Computed values

a-InGaZnO4 at a low density of 5.53 g/cm³, O atom (bonded to 2 In and 1 Ga at 1.89 to 2.16 Å), non-defective cell, melt-quench realization 6 / LAK on r²SCAN geometries (remark: such values missed their lab check; a learned potential made the glass) / ¹⁷O NMR quadrupolar coupling parameter C_Q: 4.64 MHz